* tetragonal CuAl3P2Te2 in P-4m2, No. 115: r2SCAN enthalpy of formation -0.55 eV per atom
* trigonal SrWF6 in P312, No. 149: PET-MAD-S 1.6 (machine-learned potential) enthalpy of formation -3.11 eV per atom
* rhombohedral CaNbO2 in R-3m, No. 166: r2SCAN enthalpy of formation -2.37 eV per atom
* Ba2Ag2Te2Se in C2/m: PBEsol calculated lowest direct band-gap energy E_dir 1.168 eV
* HfMoNiGa5 in Pmm2: SevenNet-l3i5 (machine-learned potential) shear modulus (VRH average) 31.44 GPa, E_Hill 87.43 GPa, Voigt-Reuss-Hill Poisson ratio ν_VRH 0.390, polycrystalline longitudinal sound velocity 4.375 km/s, speed of sound (shear waves, polycrystal) 1.856 km/s, Debye temperature ΘD from the average sound velocity 250.5 K
* orthorhombic SrLaVO4 in Cmcm, No. 63: BLYP calculated band-gap energy 0.00 eV
* cubic Nb6NiGa in Pm-3, No. 200: PBEsol calculated band-gap energy 0.00 eV
* orthorhombic PtPd2Al in Fmmm, No. 69: EAM (force field) (remark: doubtful) lowest optical-branch frequency at the BZ center (negative for an imaginary mode) 66.26 cm^-1
* Mg2RuPdZn in Imm2: r2SCAN average volume per atom 16.7 A^3/atom
* orthorhombic Ag2SiO3 in P212121, No. 19, -1.6% uniaxial strain along [010]: PBEsol hole effective mass (harmonic mean over directions) 1.635 m0, energy difference ΔE with respect to the unstrained lattice 0.437 meV/atom, σ_uniaxial (tensile > 0) -0.538 GPa
* tetragonal Na2Zn2AsP in P-4m2, No. 115: TPSS (remark: doubtful: the gap is so narrow that the bands may be inverted) average electron effective mass 0.03 m0
* tetragonal Co4Rh5Zn in P4/mmm, No. 123, -1% uniaxial strain along [100]: PBEsol+DMFT largest local d moment surviving at long times in the paramagnet 0.820 μB, max. instantaneous d moment 1.684 μB, quasiparticle mass renormalisation 1.911